crystal; space group; system; functional; remark; result
RuPtInSb (ruthenium platinum indium antimonide); Cm; +1.2% biaxial strain in the (001) plane; DFT-PBE; -; "average DOS within approximately ±0.2 eV of the Fermi level 0.488 states/eV per atom; energy difference ΔE with respect to the unstrained lattice 3.889 meV per atom; avg. in-plane stress (+ = tension) 2.581 GPa"
MnZnS2 (manganese zinc sulfide); Cm; -1.5% biaxial strain in the (010) plane; PW91; -; largest on-site spin moment 4.274 μ_B
Na4HgAs2 (sodium mercury arsenide); R-3m; on the lattice of Na4HgP2; DFT-PBEsol; -; wavenumber of the lowest-lying optical phonon at the Brillouin zone centre (negative if imaginary) 18.63 cm^-1
half-Heusler NiYSb; -; -; DFT-PBE; doubtful: the gap is so narrow that the bands may be inverted; CBM effective mass 0.78 m_0